First-principles data

orthorhombic AgCu7 (space group Pmmm) by r2SCAN with the coupling to phonons -> Sommerfeld coefficient γ in r2SCAN, with any correction for spin-orbit coupling 6.06 mJ/(mol K²)